Calculated properties

PBE gives PtSiS(001) surface (P213) (11.7 Å film) a VBM depth below vacuum of 5.48 eV. PBEsol predicts that Ta2O5(010) surface (Cmmm) (13.0 Å film) has a VBM depth below vacuum of 5.64 eV.